Crystal	Case	Functional	Remark	Result
AlN(0001), with NH2 on three in four of the top Al atoms and NH3 on the rest, carrying the product of N-H* + RuO4 → N-RuO3(OH)*	reaction RuO3(OH)* + H2 → RuHO2(OH)2*, 1.00 nm² cell	HSE06-D3(BJ)//r2SCAN+rVV10	not checked against measurements; the polar slab has an unscreened field; the reference surface relaxed to a lower form; the surface rearranged as it relaxed	transition-state energy (relative to the separated reactants) 2.06 eV; largest barrier from a minimum on the path itself 2.14 eV
HfF4(100) with one added HfF4 unit	ligand transfer F* + SiCl2(CH3)2 → Cl* + SiFCl(CH3)2, which hands Cl to the added Hf atom (originally bonded to 6 F), 1.52 nm² cell	transition-state theory on HSE06-D3(BJ)//r2SCAN+rVV10	r2SCAN+rVV10 missed its lab check on barriers	log10 of the rate of crossing the barrier in s⁻¹ (from the gas at 1 Torr, per free site, 150 °C) -1.4; log10 of the rate of crossing the barrier in s⁻¹ (from the gas at 1 Torr, per free site, 250 °C) -1.2; log10 of the rate of crossing the barrier in s⁻¹ (from the gas at 1 Torr, per free site, 350 °C) -1.0; log10 of the rate constant of crossing the barrier in s⁻¹ (from the adsorbed state, 150 °C) 3.3; log10 of the rate constant of crossing the barrier in s⁻¹ (from the adsorbed state, 250 °C) 4.9; log10 of the rate constant of crossing the barrier in s⁻¹ (from the adsorbed state, 350 °C) 6.1